r²SCAN+rVV10 with HSE06 band edges gives cubic InAs(110) deposited on cubic KMnF₃(110), lattice match 2 a hole barrier from InAs into KMnF₃ of 2.45 eV and an electron barrier from KMnF₃ into InAs of -2.34 eV.
r²SCAN+rVV10 with HSE06 band edges predicts that Fm-3m AgCl(100) on F-43m BeTe(100), fit 2 has a hole barrier from AgCl into BeTe of -2.42 eV and an electron barrier from BeTe into AgCl of -2.45 eV.
r²SCAN+rVV10 gives cubic BaSe(100) on top of cubic SiC₂N₄(100) a shortest distance across the interface of 2.31 Å.
r²SCAN+rVV10 predicts that Pmmn TaNi3(001) on R-3 ZnPtF6(01-12) (remark: this method failed a lab check: work of separation) has a work of separation of 1.30 J m⁻².
HSE06 + SOC predicts that the interface of InₓGa₁₋ₓAs (x = 0.4375) with InₓAl₁₋ₓP (x = 0.25), coherently strained to (001)-oriented GaAs has an electron barrier from In₀.₄₃₇₅Ga₀.₅₆₂₅As into In₀.₂₅Al₀.₇₅P of 0.286 eV, a hole barrier from In₀.₄₃₇₅Ga₀.₅₆₂₅As into In₀.₂₅Al₀.₇₅P of 0.978 eV, a theoretical band gap of In₀.₄₃₇₅Ga₀.₅₆₂₅As of 0.784 eV and a theoretical band gap of In₀.₂₅Al₀.₇₅P of 2.05 eV.
r²SCAN+rVV10 gives orthorhombic LaCrO₃(100) on top of rhombohedral BaTiO₃(11-20) a work of separation of 3.14 J m⁻², a shortest distance across the interface of 1.99 Å and an interface dipole Δ of -0.0342 eV.
r2SCAN gives the (010) i-MAX Lu₂Mo₄Ga₃C₃ surface a WF of 4.05 eV.
HSE06 gives PbGe2O6 (P-31m) a theoretical min. direct gap of 1.74 eV and a bandgap calculated with spin–orbit coupling (SOC) of 1.68 eV.
r²SCAN+rVV10 predicts that trigonal CaI₂(0001) on top of rhombohedral InSe(0001), lattice match 2 has a work of separation of 0.159 J m⁻², a shortest distance across the interface of 3.76 Å and an interface dipole Δ of -0.151 eV.
r²SCAN+rVV10 predicts that Nb₆CN₂ (No. 149) (partner: Mg(0001)) has a Wad on Mg(0001) (r²SCAN+rVV10) of 3.25 J m⁻².
r2SCAN predicts that Ta₂Be (No. 140) has a bulk modulus of 197 GPa.
HSE06 predicts that Cd16O3S13 (P-4m2) has a theoretical min. direct gap of 1.47 eV and a bandgap calculated with spin–orbit coupling (SOC) of 1.45 eV.
r2SCAN predicts that ScTi₃V₄Mo₄B₈C₄ (No. 65) has a magnetic moment of 0.00 μB/atom.
HSE06 + SOC gives In0.4375Ga0.5625As/Al0.4375Ga0.5625As on GaAs(110) an electron barrier from In₀.₄₃₇₅Ga₀.₅₆₂₅As into Al₀.₄₃₇₅Ga₀.₅₆₂₅As of 0.656 eV, a hole barrier from In₀.₄₃₇₅Ga₀.₅₆₂₅As into Al₀.₄₃₇₅Ga₀.₅₆₂₅As of 0.462 eV, a theoretical band gap of In₀.₄₃₇₅Ga₀.₅₆₂₅As of 0.804 eV and a theoretical band gap of Al₀.₄₃₇₅Ga₀.₅₆₂₅As of 1.92 eV.
r²SCAN+rVV10 predicts that P63/mmc Mg(0001) on P63/mmc Ti(0001), fit 4 has a work of separation of 2.53 J m⁻², a shortest distance across the interface of 2.79 Å and a work function of Mg minus that of Ti of -0.862 eV.
r2SCAN predicts that V₅B₆ (No. 38) has a shear modulus μ of 253 GPa and an elastic modulus of 589 GPa.